Simulation summary

Cd4 S3 Te1 (Cm), uniaxial strain ε = -1% along [100]; DFT-HSE06; theoretical band gap: 1.33 eV